{"compound": "BaSrMgMoO₆", "space_group": "F-43m", "method": "AM05", "remark": "doubtful: it includes the strain energy of another functional's geometry", "ΔH_mix relative to Ba₂MgMoO₆ (Fm-3m) and Sr₂MgMoO₆ (Fm-3m) [meV atom⁻¹]": 5.061}